According to hybrid DFT (HSE06), an additional H2O unit in noncrystalline Ga$_{2}$O$_{3}$ (present as the molecule or as two hydroxyl species) (at a site beside a void where it rests at charge 0 as two hydroxyls, with O bonded to Ga at 1.89 Å, Ga at 1.92 Å, and O bonded to Ga at 1.93 Å, Ga at 2.14 Å) (remark: a learned potential made the glass; not checked against measurements, and a related check on crystals missed; one site in one model) has an E$_{2OH}$ − E$_{molecule}$ of -0.94 eV.
According to HSE06 (relaxed in HSE06), a single H2O inserted into amorphous In-Ga-Zn oxide (5:1:6 cation ratio) as an intact molecule or an OH pair (void-adjacent site average) (remark: a learned potential made the glass; not checked against measurements, and a related check on crystals missed) has an E$_{2OH}$ − E$_{molecule}$ of -0.51 eV.
According to hybrid DFT (HSE06), a single H2O inserted into amorphous In-Ga-Zn oxide (1:1:2 cation ratio) as an intact molecule or an OH pair (at a site beside a void where it rests at charge 0 as two hydroxyls, with O bonded to Ga at 1.87 Å, Zn at 2.03 Å, and O bonded to Zn at 2.04 Å, Zn at 2.19 Å, In at 2.19 Å) (remark: a learned potential made the glass; not checked against measurements, and a related check on crystals missed; one site in one model; includes a lasting rearrangement of the glass) has an E$_{2OH}$ − E$_{molecule}$ of -0.33 eV.
At the HISS level, a single H2O inserted into amorphous In-Ga-Zn oxide (1:3:2 cation ratio) as an intact molecule or an OH pair (at a site beside a void where it rests at charge 0 as two hydroxyls, with O bonded to Ga at 1.91 Å, Zn at 2.05 Å, and O bonded to Zn at 2.03 Å, Zn at 2.06 Å, In at 2.17 Å) (remark: a learned potential made the glass; not checked against measurements, and a related check on crystals missed; one site in one model; includes a lasting rearrangement of the glass) shows an E$_{2OH}$ − E$_{molecule}$ of -1.50 eV.
According to DD-PBE0, one added water molecule (whole or as two hydroxyls) in amorphous In-Ga-Zn oxide (In:Ga:Zn = 4:2:3) (mean over sites beside voids) (remark: a learned potential made the glass; not checked against measurements, and a related check on crystals missed) has an E$_{2OH}$ − E$_{molecule}$ of -0.58 eV.
According to DD-PBE0, one added water molecule (whole or as two hydroxyls) in amorphous Ga-Zn oxide (Ga:Zn = 1:5) (at a site beside a void where it rests at charge 0 as two hydroxyls, with O bonded to Zn at 1.95 Å, Zn at 1.96 Å, and O bonded to Zn at 2.02 Å, Ga at 2.05 Å, Zn at 2.06 Å) (remark: a learned potential made the glass; not checked against measurements, and a related check on crystals missed; one site in one model) has an E$_{2OH}$ − E$_{molecule}$ of -1.20 eV.
At the DD-PBE0 level, one extra H2O molecule (intact or dissociated into two OH groups) in low-density a-InGaZnO$_{4}$ (5.24 g/cm³) (at a site beside a void where it rests at charge 0 as two hydroxyls, with O bonded to Zn at 2.04 Å, In at 2.15 Å, In at 2.61 Å, and O bonded to Zn at 1.90 Å, Zn at 2.00 Å) (remark: a learned potential made the glass; not checked against measurements, and a related check on crystals missed; one site in one model) shows an E$_{2OH}$ − E$_{molecule}$ of -0.53 eV.
According to DD-PBE0, one added water molecule (whole or as two hydroxyls) in amorphous In-Zn oxide (In:Zn = 1:1) (at a site beside a void where it rests at charge 0 as two hydroxyls, with O bonded to Zn at 1.91 Å, Zn at 2.03 Å, In at 2.34 Å, and O bonded to Zn at 1.97 Å, In at 2.23 Å, Zn at 2.29 Å) (remark: a learned potential made the glass; not checked against measurements, and a related check on crystals missed; one site in one model) has an E$_{2OH}$ − E$_{molecule}$ of -0.54 eV.
According to hybrid DFT (HSE06), one added water molecule (whole or as two hydroxyls) in amorphous In-Ga-Zn oxide (In:Ga:Zn = 10:1:1) (at a site beside a void where it rests at charge 0 as two hydroxyls, with O bonded to Zn at 2.11 Å, In at 2.16 Å, In at 2.26 Å, and O bonded to Zn at 2.10 Å, In at 2.14 Å, In at 2.39 Å) (remark: a learned potential made the glass; not checked against measurements, and a related check on crystals missed; one site in one model; includes a lasting rearrangement of the glass) has an E$_{2OH}$ − E$_{molecule}$ of -0.99 eV.
At the hybrid DFT (HSE06) level, an additional H2O unit in noncrystalline In$_{2}$O$_{3}$ (present as the molecule or as two hydroxyl species) (at a site beside a void where it rests at charge 0 as two hydroxyls, with O bonded to In at 2.16 Å, In at 2.29 Å, In at 2.31 Å, and O bonded to In at 2.12 Å, In at 2.24 Å, In at 2.63 Å) (remark: a learned potential made the glass; not checked against measurements, and a related check on crystals missed; one site in one model) shows an E$_{2OH}$ − E$_{molecule}$ of -0.86 eV.
At the hybrid DFT (HSE06) level, a single H2O inserted into amorphous In-Ga-Zn oxide (3:1:1 cation ratio) as an intact molecule or an OH pair (at a site beside a void where it rests at charge 0 as two hydroxyls, with O bonded to In at 2.18 Å, In at 2.25 Å, In at 2.27 Å, and O bonded to In at 2.20 Å, In at 2.21 Å) (remark: a learned potential made the glass; not checked against measurements, and a related check on crystals missed; one site in one model) shows an E$_{2OH}$ − E$_{molecule}$ of -0.33 eV.
According to DD-PBE0, a single H2O inserted into amorphous In-Ga-Zn oxide (2:1:3 cation ratio) as an intact molecule or an OH pair (at a site beside a void where it rests at charge 0 as two hydroxyls, with O bonded to Zn at 1.92 Å, Zn at 2.01 Å, In at 2.25 Å, and O bonded to Zn at 1.92 Å, Zn at 2.06 Å, Zn at 2.20 Å) (remark: a learned potential made the glass; not checked against measurements, and a related check on crystals missed; one site in one model) has an E$_{2OH}$ − E$_{molecule}$ of -0.39 eV.
According to DFT (r2SCAN), one added water molecule (whole or as two hydroxyls) in amorphous In-Zn oxide (In:Zn = 1:5) (at a site beside a void where it rests at charge 0 as two hydroxyls, with O bonded to Zn at 1.97 Å, Zn at 2.07 Å, Zn at 2.10 Å, and O bonded to Zn at 1.94 Å, Zn at 2.01 Å, In at 2.21 Å) (remark: a learned potential made the glass; not checked against measurements, and a related check on crystals missed; one site in one model) has an E$_{2OH}$ − E$_{molecule}$ of -0.95 eV.
At the DD-PBE0 level, one added water molecule (whole or as two hydroxyls) in amorphous Ga-Zn oxide (Ga:Zn = 2:1) (at a site beside a void where it rests at charge 0 as two hydroxyls, with O bonded to Zn at 1.99 Å, Zn at 2.00 Å, Zn at 2.18 Å, and O bonded to Zn at 2.01 Å, Zn at 2.04 Å, Ga at 2.12 Å) (remark: a learned potential made the glass; not checked against measurements, and a related check on crystals missed; one site in one model) shows an E$_{2OH}$ − E$_{molecule}$ of -1.09 eV.
According to hybrid DFT (HSE06), one added water molecule (whole or as two hydroxyls) in amorphous In-Ga oxide (In:Ga = 1:1) (at a site beside a void where it rests at charge 0 as two hydroxyls, with O bonded to In at 2.16 Å, In at 2.31 Å, In at 2.50 Å, and O bonded to Ga at 1.95 Å, In at 2.35 Å, In at 2.38 Å) (remark: a learned potential made the glass; not checked against measurements, and a related check on crystals missed; one site in one model) has an E$_{2OH}$ − E$_{molecule}$ of -0.42 eV.
At the DD-PBE0 level, one added water molecule (whole or as two hydroxyls) in amorphous In-Zn oxide (In:Zn = 5:1) (at a site beside a void where it rests at charge 0 as two hydroxyls, with O bonded to In at 2.25 Å, In at 2.33 Å, In at 2.36 Å, and O bonded to In at 2.18 Å, In at 2.28 Å, In at 2.35 Å) (remark: a learned potential made the glass; not checked against measurements, and a related check on crystals missed; one site in one model) shows an E$_{2OH}$ − E$_{molecule}$ of -1.22 eV.
According to DFT (r2SCAN), a single H2O inserted into amorphous In-Ga-Zn oxide (3:1:2 cation ratio) as an intact molecule or an OH pair (at a site beside a void where it rests at charge 0 as two hydroxyls, with O bonded to In at 2.19 Å, In at 2.21 Å, In at 2.27 Å, and O bonded to Zn at 2.03 Å, In at 2.10 Å) (remark: a learned potential made the glass; not checked against measurements, and a related check on crystals missed; one site in one model; includes a lasting rearrangement of the glass) has an E$_{2OH}$ − E$_{molecule}$ of -1.07 eV.
At the HISS level, one added water molecule (whole or as two hydroxyls) in amorphous In-Zn oxide (In:Zn = 1:3) (at a site beside a void where it rests at charge 0 as two hydroxyls, with O bonded to Zn at 2.05 Å, Zn at 2.10 Å, In at 2.15 Å, and O bonded to Zn at 2.04 Å, Zn at 2.08 Å, Zn at 2.10 Å) (remark: a learned potential made the glass; not checked against measurements, and a related check on crystals missed; one site in one model) shows an E$_{2OH}$ − E$_{molecule}$ of -0.54 eV.
At the hybrid DFT (HSE06) level, one added water molecule (whole or as two hydroxyls) in amorphous In-Ga-Zn oxide (In:Ga:Zn = 3:2:1) (at a site beside a void where it rests at charge 0 as two hydroxyls, with O bonded to Ga at 1.96 Å, In at 2.11 Å, and O bonded to Ga at 2.01 Å, Zn at 2.15 Å, In at 2.28 Å) (remark: a learned potential made the glass; not checked against measurements, and a related check on crystals missed; one site in one model) shows an E$_{2OH}$ − E$_{molecule}$ of -0.82 eV.
At the HSE06 (relaxed in HSE06) level, a single H2O inserted into amorphous In-Ga-Zn oxide (1:2:1 cation ratio) as an intact molecule or an OH pair (at a site beside a void where it rests at charge 0 as two hydroxyls, with O bonded to Ga at 1.83 Å, In at 2.09 Å, and O bonded to In at 2.13 Å, In at 2.28 Å) (remark: a learned potential made the glass; not checked against measurements, and a related check on crystals missed; one site in one model) shows an E$_{2OH}$ − E$_{molecule}$ of -0.64 eV.
At the HSE06 (relaxed in HSE06) level, a single H2O inserted into amorphous In-Ga-Zn oxide (1:3:6 cation ratio) as an intact molecule or an OH pair (at a site beside a void where it rests at charge 0 as two hydroxyls, with O bonded to Zn at 2.01 Å, Zn at 2.22 Å, In at 2.28 Å, and O bonded to Ga at 2.06 Å, In at 2.17 Å, In at 2.20 Å) (remark: a learned potential made the glass; not checked against measurements, and a related check on crystals missed; one site in one model) shows an E$_{2OH}$ − E$_{molecule}$ of -0.58 eV.
According to hybrid DFT (HSE06), one added water molecule (whole or as two hydroxyls) in amorphous In-Ga oxide (In:Ga = 1:2) (at a site beside a void where it rests at charge 0 as two hydroxyls, with O bonded to Ga at 1.85 Å, Ga at 2.02 Å, and O bonded to Ga at 1.84 Å, Ga at 1.87 Å) (remark: a learned potential made the glass; not checked against measurements, and a related check on crystals missed; one site in one model) has an E$_{2OH}$ − E$_{molecule}$ of -1.39 eV.
According to hybrid DFT (HSE06), one added water molecule (whole or as two hydroxyls) in amorphous In-Ga oxide (In:Ga = 3:1) (at a site beside a void where it rests at charge 0 as two hydroxyls, with O bonded to Ga at 1.94 Å, In at 2.18 Å, and O bonded to In at 2.21 Å, In at 2.23 Å) (remark: a learned potential made the glass; not checked against measurements, and a related check on crystals missed; one site in one model) has an E$_{2OH}$ − E$_{molecule}$ of -1.00 eV.
According to DFT (r2SCAN), one added water molecule (whole or as two hydroxyls) in amorphous In-Ga oxide (In:Ga = 1:5) (at a site beside a void where it rests at charge 0 as two hydroxyls, with O bonded to Ga at 1.88 Å, Ga at 1.90 Å, and O bonded to Ga at 1.96 Å, Ga at 2.10 Å) (remark: a learned potential made the glass; not checked against measurements, and a related check on crystals missed; one site in one model) has an E$_{2OH}$ − E$_{molecule}$ of -0.41 eV.
At the DFT (r2SCAN) level, one added water molecule (whole or as two hydroxyls) in amorphous In-Ga-Zn oxide (In:Ga:Zn = 1:1:4) (at a site beside a void where it rests at charge 0 as two hydroxyls, with O bonded to Zn at 2.06 Å, Zn at 2.14 Å, In at 2.20 Å, and O bonded to Zn at 2.06 Å, In at 2.20 Å) (remark: a learned potential made the glass; not checked against measurements, and a related check on crystals missed; one site in one model) shows an E$_{2OH}$ − E$_{molecule}$ of -1.87 eV.
At the DFT (r2SCAN) level, one added water molecule (whole or as two hydroxyls) in amorphous In-Ga-Zn oxide (In:Ga:Zn = 2:3:1) (at a site beside a void where it rests at charge 0 as two hydroxyls, with O bonded to Zn at 2.03 Å, In at 2.17 Å, In at 2.49 Å, and O bonded to Zn at 2.00 Å, In at 2.18 Å, In at 2.29 Å) (remark: a learned potential made the glass; not checked against measurements, and a related check on crystals missed; one site in one model) shows an E$_{2OH}$ − E$_{molecule}$ of -0.61 eV.